DFT results

Formula  Space group  System  Method  Strain along the (11-20) plane normal [%]
AuNi<sub>2</sub>InSn<sub>4</sub>  P-3m1, #164  (11-20) in-plane biaxial strain of +1%  DFT (r2SCAN)  -0.880